DFT results

At the r2SCAN level, Pd3Ir in I4/mmm, #139 shows a lattice constant a of 3.906 Å and a lattice constant c of 7.672 Å. According to PBEsol, a (100) slab of GaZn2AgS4 (about 11 Å thick ({110} on the underlying tetragonal axes)) has a lattice constant a of 5.494 Å, a lattice constant b of 10.63 Å, a mean distance to the nearest neighbour of 2.259 Å and a height between the outermost atoms of 11.17 Å. At the HSE06 level, Te substituting for S in Mg4SSe3 in Pmn21 (1 in 8) shows a lattice constant a of 8.389 Å, a lattice constant b of 7.266 Å, a lattice constant c of 6.751 Å, a mean distance from the doped site to its 4 nearest neighbours of 2.734 Å and a change in volume per atom of 1.246 %. At the r2SCAN level, a substitutional yttrium impurity at the platinum site (Y_Pt) in A15 PtTi3 (12.5% Y) shows a lattice constant a of 5.077 Å, a mean distance from the doped site to its 12 nearest neighbours of 2.986 Å and a change in volume per atom of 3.100 %. According to r2SCAN, a substitutional palladium impurity at the copper site (Pd_Cu) in stannite SnHgCu2Te4 (1 in 8) has a lattice constant a of 6.267 Å, a lattice constant c of 12.45 Å, a mean distance from the doped site to its 4 nearest neighbours of 2.632 Å and a change in volume per atom of 0.414 %. At the r2SCAN level, Ti substituting for W in NbWIr6 in P-6m2 (1 in 6) shows a lattice constant a of 5.528 Å, a lattice constant c of 4.418 Å, a mean distance from the doped site to its 12 nearest neighbours of 2.757 Å and a change in volume per atom of -0.063 %. According to r2SCAN, AgAu in P-3m1, #164 has a lattice constant a of 2.880 Å, a lattice constant c of 9.687 Å, a density of 14.55 g/cm³, a mean distance to the nearest neighbour of 2.880 Å and a shortest distance between two atoms of 2.880 Å. According to r2SCAN, ordered SrNiSn0.5Si1.5 in Cm, #8 has a lattice constant a of 8.831 Å, a lattice constant b of 8.337 Å, a lattice constant c of 8.858 Å, a density of 5.211 g/cm³, a mean distance to the nearest neighbour of 2.573 Å and a β of the conventional cell of 104.4 °.